Calculated properties

When sphalerite-type GaN with La occupying 33.3% of the cation sublattice (zero pressure, one Ga32La16N48 SQS) is calculated with DFT (PBEsol) (remark: not checked against measurements), the lattice parameter a is 4.819 Å.
When an O atom (bonded to 2 In, 1 Ga and 1 Zn; to 1 In, 1 Ga and 1 Zn without the defect; 2.58 Å from the defect) at an O vacancy holding two H (charge +2; as one H on metal and a hydroxyl; the missing O was bonded to 2 In, 1 Ga and 1 Zn; nearest metals Zn at 2.0 Å, Ga at 2.1 Å, In at 2.5 Å, In at 2.9 Å and Ga at 3.2 Å) in amorphous In-Ga-Zn oxide (In:Ga:Zn = 1:2:1) is calculated with LAK on r2SCAN geometries (remark: such values missed their lab check; a learned potential made the glass), the ¹⁷O NMR quadrupolar coupling parameter C_Q is 1.72 MHz.
When gaseous ZrCl3(OMe) (name: trichloro(methoxo)zirconium) is calculated with ωB97M-V//ωB97X-D3(BJ), the energy of the optimised cation relative to the vertically ionised molecule is -0.72 eV and the E(anion, optimized) − E(anion, neutral geometry) is -0.74 eV.
When the gas-phase ligand exchange Rh(Me-amd)(CO)2 + BH3 → RhH(CO)2 + BH2N(C(CH3)(NCH3))(CH3) (Me-amd: N,N'-dimethylacetamidinate) is calculated with ωB97M-V//ωB97X-D3(BJ) (remark: not checked against measurements), the enthalpy of the singlet transition state for step 2 of 2 relative to the separated reactants at 298 K is -122.2 kJ/mol.
We ran scalar-relativistic r2SCAN on an isolated pair of neutral Ru and Bi atoms (lowest electronic state found, spin-unrestricted) and found that its Nα − Nβ at R = 1.5 Å is 1, its Nα − Nβ at R = 1.6 Å is 1, its Nα − Nβ at R = 1.8 Å is 1 and its Nα − Nβ at R = 2 Å is 1.
We ran CCSD(T)//ωB97X-D3(BJ) on the gas-phase dissociative electron attachment e⁻ + GaCl(OMe) → GaCl + OCH3⁻ (remark: not checked against measurements) and found that its thermochemical threshold Eth(0 K) is -0.04 eV.
We ran PBEsol + Landauer transport on the bcc Ta(110) / C11b MoSi2(110) junction (listed from the bottom up, matched at 7:3 surface cells, strained by up to 1.6%, each crystal's close-packed rows turned from the last one's by 6°) (remark: the same calculation in r2SCAN missed its lab check on sharp joins of pure metals; an idealized interface; sensitive to the cell, as the crystal has few channels) and found that its area-specific resistance is 7.74 fΩ m², its R̄ (incident from bottom Ta) is 95.3 %, its mean electron reflection probability, upper MoSi2 side is 31.5 % and its Landauer conductance per unit area is 0.08193 ×10¹⁵ S/m².
We ran B2GP-PLYP-D3(BJ)//ωB97X-D3(BJ) on the gas-phase dissociation GaMe(NH2)2 → GaMe(NH2) + NH2 (remark: not checked against measurements) and found that its bond strength (BDE, 0 K) is 3.87 eV.
We ran r2SCAN+rVV10 on a pseudomorphic V film on Ru(0001) and found that its lower principal lattice-mismatch strain referenced to the film material's bcc (110) plane (positive in tension) is -9.4 %, its algebraically larger principal epitaxial strain, with the film's own bcc (110) as the unstrained reference (tensile positive) is 11.0 % and its ε∥ relative to fcc (111) at the same atomic volume (+ tensile, − compressive) is 1.7 %.
We ran r2SCAN meta-GGA on interstitial N in diamond cubic Si [Fd-3m] (charge 0, Cs symmetry, local vibrational mode: the highest of 4) and found that its harmonic frequency is 888 cm^-1, its vibrational wavenumber in the harmonic approximation using a cell with 64 sites and a single k point is 901 cm^-1, its harmonic LVM frequency (defect nitrogen as ¹⁵N instead of ¹⁴N) is 865 cm^-1 and its wavenumber ν̃ in the harmonic approximation (Si-30 replacing one Si-28 atom 1.73 Å away from the defect's N) is 884 cm^-1.
We ran a mean-field microkinetic model on rev-vdW-DF2 (worse than guessing on published processes) on thermal atomic layer deposition of Rh on Rh(211) using Rh(CH2CHCH2)3, O3 and H2, pulsed in that order (doses: 10 Pa for 2 s then 100 Pa for 10 s then 100 Pa for 10 s, with 5 s purges) (remark: this model missed its lab check; every site acts as a step edge in the model; the precursor already loosens a ligand as it lands; the model has no sink for the precursor's carbon, so any that stays limits growth; the precursor may go on decomposing, so the real window may end far lower; the film may be impure) and found that its ALD window start temperature (temperature scan 50 to 400 °C) is 50 °C.
We ran a collision-limit estimate on CCSD(T)//PBE0-D3(BJ) on the gas-phase reaction InFCl2 → InFCl + Cl (remark: not checked against measurements) and found that its log10 of an upper bound on the high-pressure rate constant in s⁻¹ at 200 °C is -21.8, its log10 of an upper bound on the high-pressure rate constant in s⁻¹ at 300 °C is -15.0 and its log10 of an upper bound on the high-pressure rate constant in s⁻¹ at 400 °C is -10.2.
We ran ωB97M-V/C-PCM//B3LYP-D4 on the breaking of the Ge-Si bond in a cluster model of SiGe, GeHF2-SiH3, on reaction with OH⁻ in the aqueous phase (1 M etchant, 3 more waters treated explicitly, associative channel) (remark: this method missed its lab check; no saddle was found, so a constrained structure stands in for it) and found that its Gibbs energy at 25 °C of the second transition state, where the germanium–silicon bond breaks, referenced to infinitely separated reactants is 74.5 kJ/mol.
We ran r2SCAN+rVV10 on Sc-substituted wurtzite GaN (25% cation-site substitution) ((0001) film, in-plane biaxial strain 0%, a single quasi-random Ga36Sc12N48 configuration) and found that its average Bader charge of Ga is 1.65 e, its average Bader charge of Sc is 1.89 e and its average Bader charge of N is -1.71 e.
When Mo substituting for one Al atom at a depth of 2.5 Å in Al/Sc-terminated Al3Sc(111) is calculated with rev-vdW-DF2 (remark: this method missed its lab check on pure metals), the substitution energy E_sub (Mo on the Al site, elemental solid reference states) is 0.99 eV and the segregation energy E_seg with respect to the same type of site at a depth of 4.9 Å (negative if this site is favoured) is -0.08 eV.
We ran r2SCAN+rVV10 on HfO2 in the tetragonal P42/nmc structure with Al replacing 6.25% of the cations, charge-balanced by vacancies on 1.56% of the O sites (εxx = εyy = +2% referred to the polar phase's (001) plane, this phase's own lowest-energy orientation, one SQS realization, Hf30Al2O63) (remark: the tetragonal cell is distorted, and is tetragonal only on average) and found that its effective coordination number of Al is 4.0, its mean bond length around Al is 1.798 Å, its effective coordination number of Hf is 6.2, its mean bond length around Hf is 2.126 Å, its effective coordination number of O is 3.0 and its mean bond length around O is 2.099 Å.